First-principles data

Ba₃Ti₂O₃S₄ [P6₃] was studied in HSE06 (remark: doubtful), where its m_e* equals 1.94 mₑ. Within r2SCAN, Sc₂SbSe [R-3m] (in the unit cell of Sc₂SbTe) is found to have an elastic-constant Debye temperature T_D of 299.1 K. Y₈C₂BiAs₃ [Amm2] (in the unit cell of Y₈C₂BiSb₃) was studied in r²SCAN+SOC, where its calculated electronic band gap equals 0.0 eV. ordered Zr₀.₅Ti₀.₅Ir₃ [Fm-3m] (-0.8% [001] uniaxial strain) was studied in r2SCAN, where its average volume per atom equals 15 A^3/atom. Within mBEEF, Mg2SeS [P-4m2] (-2% uniaxial strain along [100]) is found to have an average volume per atom of 24 A^3/atom. Within PBEsol, Pt₂CuZn [Cmmm] is found to have a bulk elastic modulus of 215 GPa. HfWO5 [Cm] was studied in PET-OMat-S (machine-learned potential) (remark: without LO-TO splitting), where its highest phonon wavenumber at q = 0 (without LO–TO splitting) equals 864 cm-1. Within mBEEF, NpNi2Si2 [I4/mmm] (+2.25% biaxial strain in the (110) plane) is found to have a magnetic moment per atom of 0.1 μ_B/atom. La₅BiSe₄ [I4/m] was studied in PET-OMat-S (machine-learned potential) (remark: without LO-TO splitting), where its highest phonon wavenumber at q = 0 (without LO–TO splitting) equals 168 cm-1. vacancy-ordered double perovskite Rb₂SeBr₆ [Fm-3m] was studied in HSE06, where its calculated smallest valence-to-conduction band gap at the same k-point equals 2.917 eV, its hole conductivity effective mass (directional harmonic mean) equals 1.860 mₑ, its polycrystalline shear modulus in the Voigt-Reuss-Hill approximation equals 5.64 GPa, its VRH Young's modulus equals 14.30 GPa, its elastic constant C11 equals 16.01 GPa and its elastic constant C12 equals 7.30 GPa. GaBN₂ [P-6m2] (under 2 GPa) was studied in GW (G0W0@r²SCAN), where its calculated electronic band gap equals 2.6 eV. CoZn₃ [I4/mmm] (in the unit cell of CoNi₃) was studied in HISS, where its magnetic moment per atom equals 0.3 μ_B/atom. Within MACE-MPA-0 (machine-learned potential), ordered Ga₀.₂Al₀.₈P₀.₈As₀.₂ [I-4] is found to have a wavenumber of the lowest-lying optical phonon at the Brillouin zone centre (negative if imaginary) of 120.2 cm-1. Lu₂Pt₃Pd₃ [Pmmm] was studied in SevenNet-l3i5 (machine-learned potential), where its polycrystalline shear modulus in the Voigt-Reuss-Hill approximation equals 60.07 GPa, its VRH Young's modulus equals 160.2 GPa, its polycrystalline Poisson's ratio ν (Hill average) equals 0.334, its polycrystalline longitudinal elastic wave velocity v_l equals 3.959 km s⁻¹, its polycrystalline transverse sound velocity equals 1.977 km s⁻¹ and its elastic-constant Debye temperature T_D equals 257.1 K. Within PBEsol, V₄CrMo [Cmmm] is found to have a wavenumber of the lowest-lying optical phonon at the Brillouin zone centre (negative if imaginary) of 165.4 cm-1. ordered Hf₀.₅Zr₀.₅Ta₂MoC₃ [Pm] (biaxial ε_∥ = +1.5%, (010) plane) was studied in PBEsol, where its average volume per atom equals 12 A^3/atom. Within r2SCAN, Bi₁₂HfO₂₀ [I23] (biaxial ε_∥ = +2.4%, (001) plane) is found to have an average volume per atom of 17 A^3/atom. Within HSE06, V3WCo4Ge4 [Pm] is found to have an E_f of -0.1 eV/atom. Within MACE-MPA-0 (machine-learned potential), IrRuNiSi₃ [Pm] (remark: without LO-TO splitting) is found to have a highest phonon wavenumber at q = 0 (without LO–TO splitting) of 339 cm-1. Within evGW0@r²SCAN, C16H2Br2F10N4 [P-1] (at 4 GPa) is found to have a calculated electronic band gap of 4.0 eV. Within LDA, Sc₃Sn [Pm-3m] is found to have a bulk elastic modulus of 76 GPa. Within optB88-vdW, Ir₂AgRh₃Ni₂Al₈ [Amm2] (remark: doubtful: it includes the strain energy of another functional's geometry) is found to have an E_f of -0.7 eV/atom. HfIrIn₅ [P4/mmm] was studied in r2SCAN, where its D(E) averaged from about 0.2 eV below to about 0.2 eV above E_F equals 0.409 states/eV per atom, its polycrystalline shear modulus in the Voigt-Reuss-Hill approximation equals 31.98 GPa, its VRH Young's modulus equals 86.54 GPa, its elastic constant C11 equals 155.8 GPa, its elastic constant C12 equals 57.93 GPa and its elastic constant C13 equals 78.22 GPa. Within PBEsol, EuPd2Si2 [P4/nmm] is found to have a bulk elastic modulus of 124 GPa.